First-principles data

| formula | space group | system | theory | remark | result | measured |
|---|---|---|---|---|---|---|
| HfZrCu6 | Pmm2 | - | r2SCAN+SOC | - | density of states within about 0.4 eV of the Fermi level 0.464 states/eV per atom | - |
| trigonal Hf2Zr2VS10 | #156 | As(S) center (site 2 of 10), 1 in 30 | r2SCAN+D3(BJ) | doubtful: the moment doesn't fit the electron count, so bands are partly filled on this k-mesh | net spin moment of the cell 3.373 μB; largest spin moment on one atom 1.344 μB | - |
| GaSe | C2/m | - | r2SCAN+D3(BJ) | - | lattice constant a 16.58 Å; lattice constant b 3.757 Å; lattice constant c 9.806 Å; density 5.015 g/cm³; mean distance to the nearest neighbour 2.436 Å; β of the conventional cell 104.7 ° | GaSe (phase not stated): density 5.03 g/cm³ (298 K) |
| trigonal InAl2As2Sb | #156 | neutral v(Sb) center (next to 1 Al and 3 In), 48-atom cell | LDA | doubtful | net spin moment of the cell 0.000 μB; largest spin moment on one atom 0.000 μB | - |